Nb₂TaVGe₂ in No. 71 by MN15-L => density of states within about 0.2 eV of the Fermi level 0.572 states/eV per atom
Fe6CN2 in P-31m, at 5 GPa by GGA-PBEsol => density of states within about 0.2 eV of the Fermi level 1.015 states/eV per atom, spin polarisation near the Fermi level -49.56 %, largest spin moment on one atom 1.392 μB, magnetocrystalline anisotropy (positive for an easy axis) -0.062 meV/atom, magnetocrystalline anisotropy per volume (positive for an easy axis) -1.113 MJ/m³, orbital moment of the most magnetic element 0.015 μB
rock-salt indium(III) phosphide by LDA (VWN) => density of states within about 0.2 eV of the Fermi level 0.552 states/eV per atom, mean Fermi velocity 7.498 10⁵ m/s
Mg₃ZnTi₂Si₂O₁₂ in No. 1 by r²SCAN (remark: doubtful) => hole mass (harmonic mean over directions) 4.384 m_e
In₄GaScP₆ in No. 25 by GGA-PBEsol => calculated smallest direct gap 1.018 eV
Hf₃InC in No. 63 by HSE => density of states within about 0.2 eV of the Fermi level 0.411 states/eV per atom
Hf₂TiSe₄Te₂ in No. 8 by rev-vdW-DF2 => density of states within about 0.2 eV of the Fermi level 0.281 states/eV per atom
CrCo₁₂Sn₃ in No. 123 by SevenNet-l3i5 (machine-learned potential) => lowest optical phonon at the zone centre (negative if imaginary) -102.5 cm⁻¹
NbW₅Mo in No. 42, +2.25% biaxial strain parallel to (001), zero out-of-plane strain by HSE => density of states within about 0.2 eV of the Fermi level 0.332 states/eV per atom, energy relative to the unstrained cell 32.96 meV/atom, mean in-plane stress, positive in tension 14.01 GPa
RbCaSbCl₆ in No. 149 by PET-OMat-S (machine-learned potential) => shear modulus (Hill average) 4.73 GPa, Young's modulus (Hill average) 12.59 GPa, elastic constant C11 25.22 GPa, elastic constant C12 15.04 GPa, elastic constant C13 7.87 GPa, elastic constant C33 12.03 GPa
Ga2Al3N4P in I-4m2 by PET-OMAD-S (machine-learned potential) => volume 12.2 Å³/atom
Fe₅GaPb₂ in No. 139 by PBEsol+SOC => calculated band gap 0.00 eV
AgInAl₂Te₄ in No. 82 by LDA+SOC => density of states within about 0.2 eV of the Fermi level 0.081 states/eV per atom
Ti₇FeN₂ in No. 225 by GGA-PBEsol (remark: not the ground state) => lowest optical phonon at the zone centre (negative if imaginary) -72.10 cm⁻¹
NiPtGe₂ in No. 11 by PET-OMat-S (machine-learned potential) => volume 15.0 Å³/atom
InBN₂ in No. 160 by GGA-PBEsol => mean electron mass 0.17 m_e
NaPuCO₅ in No. 194 by GGA-PBEsol (remark: doubtful) => hole mass (harmonic mean over directions) 8.940 m_e
CrMoCN in No. 156, +2% biaxial strain parallel to (0001) by r2SCAN+rVV10 => volume 9.5 Å³/atom
Mg₂Zn₄Se₅Te in No. 8, +2% biaxial strain parallel to (100) by GW (G₀W₀@r2SCAN) => calculated smallest direct gap 2.422 eV
Ge7Si5 in Pm by PET-MAD-S 1.6 (machine-learned potential) => volume 21.6 Å³/atom
Mn2GeCl6 in C2/m, on the lattice of Mn2GeBr6 by rVV10 (remark: doubtful) => hole mass (harmonic mean over directions) 2.175 m_e
diphosphorus triselenide (P₂Se₃) in No. 164 by HSE06+D3(BJ) (remark: doubtful) => hole mass (harmonic mean over directions) 0.271 m_e
Pb₄Si₇C in No. 6 by GGA-PBEsol => energy of formation 0.37 eV/atom
TaNbS₄ in No. 164, -2% biaxial strain parallel to (0001) by PBEsol+DMFT => calculated band gap 0.00 eV